Simulation summary

Task: estimate the SevenNet-0 (machine-learned potential) result for W$_6$CrV (space group Pmmm, no. 47) (superlattice, 1/1 stacking).
Answer: compression modulus 291 GPa

Task: estimate the PET-OMat-S (machine-learned potential) result for Ag$_4$Mg$_6$SrBa (space group Pmma, no. 51) (superlattice, 2/2 stacking).
Answer: compression modulus 36 GPa